Calculated properties

r2SCAN+rVV10 predicts that Mo(CO)6 adsorbed on a full inhibitor layer of trimethoxy(propyl)silane (bound by Si(nPr)(OMe)3 → SiC5H13O2* + CH3O*; 1.7 per nm²), less one molecule per cell, on bare TiN(100) surface (1.78 nm² periodic slab model) (remark: the adsorbed precursor has a lower state, perhaps behind a barrier) has a closest O···Ti contact, O of the molecule to Ti of the surface of 2.29 Å, a height of the precursor's Mo relative to the undisturbed layer's topmost non-H atom of 0.1 Å and a Bader net charge of the adsorbate of -0.59 e. r2SCAN+rVV10 predicts that tris(acetylacetonato)ruthenium adsorbed on bare TiSi2 (C54) (001) (1.57 nm² periodic slab model) (remark: crowded by its periodic images; the adsorbed molecule has a nearly broken bond; the slab has a lower form) has a closest O···Ti contact, O of the molecule to Ti of the surface of 1.91 Å, a closest Ru···Si contact, Ru of the molecule to Si of the surface of 2.34 Å, a closest O···Si contact, O of the molecule to Si of the surface of 1.76 Å, a largest Ru-O bond stretch on adsorption of 116 % and a Bader net charge of the adsorbate of -3.24 e.